First-principles data

gaseous NiCl2(NH3)
functional: PBE0-D3(BJ)
Ni-Cl bond length (central atom to ligand): 2.124 Å
Ni-N bond length (central atom to ligand): 2.024 Å
IAO atomic charge at the Ni centre: 1.15 e
Q_Bader of the central Ni: 1.09 e